Computed values

compound, space group, case, theory, result
alpha-germanium(II) telluride, -, -0.8% isotropic strain within the (11-20) plane, CHGNet 0.3.0 (machine-learned potential), E(ε) − E(0) 0.234 meV/atom; ⟨σ∥⟩ (tension positive) -0.139 GPa
BaHfH6, R-3m, -, DFT (PBE), volume 9.2 Å³ per atom
sodium monophosphide (NaP), P4/mmm, -, DFT (PBE), calculated energy band gap 0.00 eV
half-Heusler LuNiSb, -, -, DFT (PBEsol), formation enthalpy -0.94 eV atom⁻¹
Li2AuGa, F-43m, under 5 GPa pressure, DFT (PBE), N(E) within ~0.2 eV of EF 0.288 states/eV per atom; Fermi-surface average of vF 10.62 10⁵ m/s
ZnLa2P2Te, P-6m2, "+1.5% biaxial strain in the (0001) plane, other dimensions held", DFT (PBE), calculated min. direct gap 1.637 eV
m-lithium zirconium oxide, -, +3% biaxial (001) strain at constant perpendicular cell length, rigid-ion Morse (force field), E(ε) − E(0) 14.38 meV/atom; ⟨σ∥⟩ (tension positive) 6.887 GPa
scandium orthotantalate (ScTaO4), Pc, -, r2SCAN meta-GGA, hole effective mass (harmonic mean over directions) 3.170 m₀